We ran HSE06 on Rh2Ag (P-3m1) and found that its average volume per atom is 14.8 Å^3/atom.

We ran LDA on ordered CdSe0.25Te0.75 (P3m1) and found that its calculated energy band gap is 0.16 eV.

When ZrTiGe (P4/nmm) is calculated with rMS-RPBEl, the N(E) within ~0.4 eV of E_F is 0.809 states/eV per atom.

We ran LDA on BaSrNi2Sn2 (P21/m) (2 + 2 superlattice) and found that its N(E) within ~0.4 eV of E_F is 0.580 states/eV per atom.